Compound & System & Method & Remark & Lattice thermal conductivity at 300 K (free paths limited by boundaries to 20 nm) [W/(m K)] & Lattice thermal conductivity at 300 K (free paths limited by boundaries to 100 nm) [W/(m K)] & Lattice thermal conductivity at 300 K (free paths limited by boundaries to 1000 nm) [W/(m K)] \\
\hline
4H-SiC & Na_C, 4H, C(h) site, q = +3, Na off-site in an interstitial-vacancy-like geometry, no phonon-carrier scattering, n_def = 1e20 cm⁻³, isotropic average & PBEsol (partly with r2SCAN force constants) + T-matrix and Boltzmann transport & the same calculation in r2SCAN missed its lab check on dopants that give free carriers; the defect's scattering is probably a little low; from a small supercell, whose images affect the defect strongly; rough, as a distortion around the defect is nearly unstable & 22.1 & 42.9 & 67.0 \\